DFT results

Cr5Fe3 (Cmmm) / DFT (LDA) / DOS near EF (about ±0.2 eV) 0.774 states/eV per atom / spin polarisation near the Fermi level 16.68 % / highest spin magnetic moment among all atomic sites 2.441 Bohr magnetons
tetragonal Co2Pt3 (#139) / DFT-r2SCAN / DOS near EF (about ±0.2 eV) 0.742 states/eV per atom / spin polarisation near the Fermi level -57.92 % / highest spin magnetic moment among all atomic sites 2.171 Bohr magnetons
MgScCu2 (Fm-3m), (110) surface, 8.9 Å film / DFT-PBEsol / DOS near EF (about ±0.2 eV) 0.755 states/eV per atom
tetragonal Nb4N5 (#87), (110)-oriented surface, d_slab = 14.5 Å / DFT (LDA) / DOS near EF (about ±0.2 eV) 0.205 states/eV per atom
tetragonal Ta5Pd (#123), (110)-oriented surface, d_slab = 9.3 Å / HISS / DOS near EF (about ±0.2 eV) 0.707 states/eV per atom
trigonal Mo2Ru3Ni (#156) / HSE12s / DOS near EF (about ±0.2 eV) 0.785 states/eV per atom
In2GaAs2Sb (P-3m1), (10-10) surface, 3.4 Å film / DFT-PBEsol / DOS near EF (about ±0.2 eV) 0.681 states/eV per atom
HfMoGe (Pnma), (100) surface, 10.4 Å film / DFT-HSE06 / DOS near EF (about ±0.2 eV) 0.412 states/eV per atom
hexagonal Ba2LaAg6 (#191), (10-10)-oriented surface, d_slab = 21.6 Å / HSE12s (remark: doubtful) / DOS near EF (about ±0.2 eV) 0.518 states/eV per atom
rhombohedral Ni2CuSn4 (#166), (10-11)-oriented surface, d_slab = 7.1 Å / DFT (LDA) / DOS near EF (about ±0.2 eV) 0.459 states/eV per atom
IrB2 (Pmmn), (100) surface, 6.3 Å film / DFT-HSE06 / DOS near EF (about ±0.2 eV) 0.145 states/eV per atom
monoclinic Y4PdNi (#15), (001)-oriented surface, d_slab = 10.2 Å / DFT-HSE06 / DOS near EF (about ±0.2 eV) 0.802 states/eV per atom